Calculated properties

hexagonal Sn2Ta (space group P6222), (11-20) facet, thickness t = 11.6 Å by PBEsol => density of states within about 0.2 eV of the Fermi level 0.623 states/eV per atom
hexagonal Co (space group P6/mmm) by PBEsol+SOC => density of states within about 0.2 eV of the Fermi level 0.741 states/eV per atom, largest spin moment on one atom 1.642 μB, largest orbital moment on one atom, in size 0.057 μB [experimental value: Co (phase not stated): ordered moment 1.71 μB (for Co, net of 3d and 4s parts, neutron diffraction)]